Si (space group Fd-3m), N on Si's site at the 90° Shockley partial, Burgers vector 1/6⟨112⟩, line along ⟨110⟩, glide plane (111), core structure: glide set, with the single-period reconstruction, one defect per 15.4 Å of line
functional: r²SCAN
shortest interatomic distance to N at the core in charge state 0: 1.82 Å
net atomic charge of N at the dislocation core from Löwdin population analysis, charge state 0: -0.88 e
local magnetic moment of N at the dislocation core, charge state 0 (Hirshfeld partitioning): 0.02 μ_B
distance r from the core center, most stable site, charge state 0: 1.8 Å
excess Voronoi cell volume in the defect-free core at its preferred segregation site (charge state 0): 0.0 %